DFT results

- initially unpassivated molybdenum (211) surface with bromine adsorbed to an areal density of 1.0 atoms/nm², simulation cell with a 0.97 nm² cross-section parallel to the surface: r²SCAN+rVV10 (remark: from a provisional projection; r2SCAN+rVV10's magnetism here may be an artefact) bond-averaged Br-Mo ICOHP for added Br atoms with Mo coordination number 2 -2.54 eV, ⟨ICOBI⟩(Br–Mo), added Br, CN_Mo = 2 0.41